First-principles data

- Li2MgSe2 in P-3m1: r2SCAN+rVV10 shear modulus G 30 GPa, elastic modulus (E) 76 GPa